Computed values

With r²SCAN+rVV10, we obtain for a surface Zr atom (bonded to 6 O, and to Cl of the adsorbate; 1.5 Å below the adsorbate-free surface's top heavy atom) beside intact adsorbed AlMe2Cl on ZrO₂(1̄11) (monoclinic, hydroxylated, bridging OH at 4.5 nm⁻²) (surface coverage 0.75 nm⁻²) (remark: partly dissociated, with a bond stretched by over 18%; a bond of the surface opens) a shortest Zr–O bond length of 2.06 angstrom, a largest bond length d(Zr–O) of 2.31 angstrom and a distance from surface Zr to the bonded Cl atom of the adsorbate of 2.74 angstrom.